First-principles data

Compound	Case	Method	Remark	Isotropic HFCC for lanthanum-139 [MHz]	¹³⁹La dipolar hyperfine term A_dip (A∥ = A_iso + 2A_dip) [MHz]
A-La2O3	(Hf_La–Hf_La) defect complex, charge -1, spin 1/2, about C1 symmetry, nucleus: La with 7 O at 2.31 to 2.79 Å, 3.84 Å from the atom with the most spin	r2SCAN on HSE06 geometries	this charge is never the stable one; the cell is far too small for this state; the isotropic part lacks core polarization	19.8	-0.36